Calculated properties

DFT-r2SCAN run on amorphous InGaZnO4 of low density (5.53 g/cm³), O atom (of a hydroxyl; neighbours In at 2.08 Å (which has 4 O), In at 2.15 Å (5 O); H at 0.981 Å; 0.98 Å from the defect) at an O vacancy holding two H (charge +2; as one H on metal and a hydroxyl; the missing O was bonded to 4 In; nearest metals In at 2.3 Å, In at 2.3 Å, In at 2.3 Å, In at 2.6 Å and Ga at 3.6 Å) (remark: such values missed their lab check; a learned potential made the glass; the sign means little, as η is near 1) finished: ¹⁷O quadrupole coupling constant (C_Q) = 6.30 MHz, quadrupolar asymmetry parameter ηQ = 0.82